DFT results

Cu2AuIn (P4/mmm, tetragonal) / DFT-HSE06 / minimum optical phonon frequency ω_min at the Γ point (imaginary modes negative): 59.19 cm⁻¹
KBrF2 (P6_3/mmc, hexagonal) / DFT-r2SCAN / minimum optical phonon frequency ω_min at the Γ point (imaginary modes negative): -25.78 cm⁻¹ / direction-averaged optical dielectric constant: 2.155 / orientationally averaged refractive index in the long-wavelength limit: 1.468 / birefringence Δn (n_e − n_o): 0.222
Cs2CuAuO4 (Amm2, orthorhombic) / MACE-MPA-0+D3(BJ) (machine-learned potential) (remark: doubtful: it relaxed to a cell whose proportions differ from the given one's by over 8%) / minimum optical phonon frequency ω_min at the Γ point (imaginary modes negative): 46.68 cm⁻¹
Zr5Ta (P-62m, hexagonal), in the Ti5Ta lattice / DFT-r2SCAN / minimum optical phonon frequency ω_min at the Γ point (imaginary modes negative): -66.61 cm⁻¹